rhombohedral copper(III) fluoride (CuF3) in R-3 / r²SCAN+rVV10 / volumetric mass density: 4.23 g/cm^3 / cohesion energy: 3.34 eV atom⁻¹
rhombohedral Ca2Mg3CdNiS7 in R3m / r2SCAN / volumetric mass density: 3.43 g/cm^3
trigonal Y10TiB16O3 in P-3m1 / PBEsol / volumetric mass density: 5.45 g/cm^3 / decomposition energy (negative if stable): 23 meV per atom / total density of states (TDOS) at EF: 0.33 per eV per atom
AlPO4 in P6422 / r2SCAN / volumetric mass density: 2.37 g/cm^3 / decomposition energy (negative if stable): 14 meV per atom / cohesion energy: 5.90 eV atom⁻¹; vs experimental value: AlPO4 (berlinite, P3121): density = 2.56 g/cm³
trigonal InZrRuO6 in P312 / r²SCAN+U / volumetric mass density: 6.21 g/cm^3 / decomposition energy (negative if stable): 99 meV per atom
monoclinic PdGa2O3 in Pm / r2SCAN / volumetric mass density: 7.10 g/cm^3 / decomposition energy (negative if stable): 69 meV per atom / cohesion energy: 4.72 eV atom⁻¹ / total density of states (TDOS) at EF: 0.21 per eV per atom
delta-tungsten trioxide / r2SCAN / volumetric mass density: 7.19 g/cm^3 / decomposition energy (negative if stable): -49 meV per atom / cohesion energy: 6.44 eV atom⁻¹; vs experimental value: density = 7.16 g/cm³ (triclinic), cohesive energy = 6.3084 eV per atom (triclinic, 0 K)
YRu3P4 in P-1 / r²SCAN+rVV10 / volumetric mass density: 6.89 g/cm^3 / decomposition energy (negative if stable): 191 meV per atom / cohesion energy: 5.61 eV atom⁻¹ / total density of states (TDOS) at EF: 0.36 per eV per atom
monoclinic CuBiSb2 in C2/m / r²SCAN+rVV10 / volumetric mass density: 7.97 g/cm^3 / decomposition energy (negative if stable): 35 meV per atom / cohesion energy: 3.04 eV atom⁻¹ / total density of states (TDOS) at EF: 0.28 per eV per atom
rhombohedral Ag2BiIO6 in R-3 / r²SCAN+rVV10 / volumetric mass density: 8.02 g/cm^3 / decomposition energy (negative if stable): 28 meV per atom / cohesion energy: 3.32 eV atom⁻¹
Ba2NiAlN3 in Pca21 / r2SCAN / volumetric mass density: 5.36 g/cm^3 / decomposition energy (negative if stable): 52 meV per atom / cohesion energy: 4.68 eV atom⁻¹
hexagonal thulium monotelluride (TmTe) in P63/mmc / r2SCAN / volumetric mass density: 8.77 g/cm^3 / decomposition energy (negative if stable): 10 meV per atom / total density of states (TDOS) at EF: 0.49 per eV per atom
ZnSc2CrO6 in P-1 / r²SCAN+U / volumetric mass density: 4.53 g/cm^3 / decomposition energy (negative if stable): 61 meV per atom
monoclinic Mg2Cr2S5 in P2/m / r²SCAN+rVV10 / volumetric mass density: 3.16 g/cm^3 / decomposition energy (negative if stable): 21 meV per atom / cohesion energy: 4.28 eV atom⁻¹
monoclinic NaLaMgWO6 in Pc / r2SCAN / volumetric mass density: 6.47 g/cm^3 / decomposition energy (negative if stable): 31 meV per atom / cohesion energy: 6.05 eV atom⁻¹
rhombohedral EuTiCr3As5 in R3m / r2SCAN / volumetric mass density: 6.47 g/cm^3 / cohesion energy: 3.81 eV atom⁻¹ / total density of states (TDOS) at EF: 0.307 per eV per atom
monoclinic Nb3Rh2As2 in P21/m / r²SCAN+rVV10 / volumetric mass density: 9.55 g/cm^3 / decomposition energy (negative if stable): 127 meV per atom / cohesion energy: 6.02 eV atom⁻¹ / total density of states (TDOS) at EF: 0.66 per eV per atom
monoclinic WMoN4 in P21 / r2SCAN / volumetric mass density: 9.90 g/cm^3 / cohesion energy: 5.61 eV atom⁻¹ / total density of states (TDOS) at EF: 0.22 per eV per atom
orthorhombic Fe2Ti6O15 in Pmm2 / r²SCAN+U / volumetric mass density: 4.15 g/cm^3
hexagonal MgV2B6 in P63/mmc / PBEsol / volumetric mass density: 4.38 g/cm^3 / decomposition energy (negative if stable): 6 meV per atom / total density of states (TDOS) at EF: 0.11 per eV per atom
monoclinic BiScSe3 in P21/m / r²SCAN+rVV10 / volumetric mass density: 6.08 g/cm^3 / decomposition energy (negative if stable): 38 meV per atom / cohesion energy: 4.14 eV atom⁻¹
orthorhombic SrMo2O7 in Ama2 / r2SCAN / volumetric mass density: 3.86 g/cm^3 / decomposition energy (negative if stable): 63 meV per atom / cohesion energy: 5.72 eV atom⁻¹
triclinic TaVS6 in P-1 / r2SCAN / volumetric mass density: 4.64 g/cm^3 / decomposition energy (negative if stable): 68 meV per atom / cohesion energy: 4.60 eV atom⁻¹
tetragonal Al2Te2S in P41 / r²SCAN+rVV10 / volumetric mass density: 3.84 g/cm^3 / decomposition energy (negative if stable): 17 meV per atom / cohesion energy: 3.87 eV atom⁻¹